We ran r2SCAN on TiCr₃N₄ in Pm-3m, No. 221 (remark: not the ground state; doubtful) and found that its highest zone-centre vibration of the computed cell is 529.3 cm⁻¹ and its largest spin moment on one atom is 2.415 μB. We ran HSE06+D3 on TiAs2S6 in R3 and found that its highest zone-centre vibration of the computed cell is 427.5 cm⁻¹. We ran r2SCAN+D4 on Na₂HOCl in P2₁/m, No. 11 and found that its highest zone-centre vibration of the computed cell is 3778 cm⁻¹. When TaCo₂Ru in P4/mmm, No. 123 is calculated with SevenNet-0 (machine-learned potential), the highest zone-centre vibration of the computed cell is 226.5 cm⁻¹ and the energy of mixing from TaCo3 and TaRu3 in the Pm-3m structure is 30.13 meV/atom. When NbCo₅ in Cmmm, No. 65 is calculated with SevenNet-0 (machine-learned potential) (remark: doubtful: it relaxed to a cell whose proportions differ from the given one's by over 8%), the highest zone-centre vibration of the computed cell is 250.0 cm⁻¹. We ran SevenNet-l3i5 (machine-learned potential) on FePd in Fddd and found that its highest zone-centre vibration of the computed cell is 222.5 cm⁻¹. We ran PET-MAD-S 1.6 (machine-learned potential) on LaTi₂AlC in P4/mmm, No. 123 and found that its highest zone-centre vibration of the computed cell is 511.5 cm⁻¹. We ran r2SCAN on SnSi₄ in C2/m, No. 12 and found that its highest zone-centre vibration of the computed cell is 494.3 cm⁻¹. When CsKAuSb in Ama2, No. 40 is calculated with r2SCAN, the highest zone-centre vibration of the computed cell is 173.8 cm⁻¹. We ran PBEsol on Mg₂TeSe in P4/mmm, No. 123 and found that its highest zone-centre vibration of the computed cell is 245.0 cm⁻¹ and its energy of mixing from MgSe and MgTe in the Fm-3m structure is 52.88 meV/atom. When Rb₂NaInI₂Cl₂ in P2/m, No. 10 is calculated with HSE06, the highest zone-centre vibration of the computed cell is 156.1 cm⁻¹. When Fr₂BaSrF₆ in Fm-3m, No. 225 is calculated with PBEsol, the highest zone-centre vibration of the computed cell is 427.7 cm⁻¹. When strontium orthoplumbate in Cmce, No. 64 (fixed Sr₂SnO₄ cell) is calculated with PBEsol, the highest zone-centre vibration of the computed cell is 730.3 cm⁻¹. When HfIr3 in Pm-3m is calculated with PBEsol, the highest zone-centre vibration of the computed cell is 195.0 cm⁻¹, the Poisson's ratio (Hill average) is 0.271, the longitudinal speed of sound in a polycrystal is 5.073 km/s, the transverse speed of sound in a polycrystal is 2.844 km/s and the elastic Debye temperature is 381.5 K. We ran r2SCAN on sodium triniobate in C2/c, No. 15 and found that its highest zone-centre vibration of the computed cell is 897.0 cm⁻¹. When TeSbI in P21/m is calculated with r2SCAN+D3(BJ), the highest zone-centre vibration of the computed cell is 178.4 cm⁻¹.